Simulation summary

Q: What does HSE06 give for a B–P defect pair ($\mathrm{B_{C}}$–$\mathrm{P_{C}}$) in 4H-CSi [P6$_3$mc, no. 186] (ground-state configuration in each charge state) (remark: not checked against measurements)?
A: The change in formation energy at a hydrostatic volume change of -1.5% (charge +1, Fermi level at the valence band top) is 347 meV, the change in formation energy at a hydrostatic volume change of +1.5% (charge +1, Fermi level at the valence band top) is -340 meV, the change in formation energy at -2% biaxial strain in the (001) plane (charge +1, Fermi level at the valence band top) is 810 meV, the change in formation energy at +2% biaxial strain in the (001) plane (charge +1, Fermi level at the valence band top) is -628 meV, the change in formation energy at -1% strain under uniaxial stress along [100] in the most favourable orientation (charge +1, Fermi level at the valence band top) is 131 meV and the change in formation energy at +1% strain under uniaxial stress along [100] in the most favourable orientation (charge +1, Fermi level at the valence band top) is -152 meV.